First-principles data

[TASK on r2SCAN geometries] α-phase Ga2O3 (space group R-3c) with 6.25% of the Ga atoms replaced by W (2.6×10²¹ cm⁻³), periodic array of neutral dopants, at the undoped r2SCAN lattice, no spin-orbit coupling (remark: not checked against measurements): dopant scattering potential for electrons (rms matrix element times cell volume, between states 0.86 Å⁻¹ apart and 1.91 eV from the band edge) = 15 eV Å³
[r2SCAN+rVV10] hydrogenated a-Si containing 10 atomic percent hydrogen (represented by H12Si108), one Xe atom (remark: not checked against measurements; a learned potential made the glass; in some cells what the saddle joins is unconfirmed, or the barrier is only a lower bound for its path, or another electronic state may be lower, or a lower path may be missing, or one of the path's saddles is unconfirmed, so the barrier may be too low): barrier to permeation (highest point of the easiest path through the glass, relative to the free gas, median over 5 cells) = 6.20 eV, barrier to permeation with zero-point energy (highest point of the easiest path through the glass, relative to the free gas, median over 5 cells) = 6.22 eV, barrier to diffusion (highest point of the easiest path through the glass, relative to the lowest site, median over 5 cells) = 5.92 eV, barrier to diffusion with zero-point energy (highest point of the easiest path through the glass, relative to the lowest site, median over 5 cells) = 5.92 eV